Computed values

## transition state of the gas-phase protolysis Rh(MeCp)(chd) + HCOOH → Rh(HCOO)(chd) + MeCpH, singlet path; MeCpH: 1-methylcyclopentadiene, chd: 1,3-cyclohexadiene
ωB97X-D3(BJ) results
Rh-C distance (breaking bond): 2.29 Å
Rh-C Mayer bond order (breaking bond): 0.84
H-O distance (breaking bond): 1.23 Å
H-O Mayer bond order (breaking bond): 0.45
Rh-O distance (forming bond): 2.15 Å
Rh-O Mayer bond order (forming bond): 0.32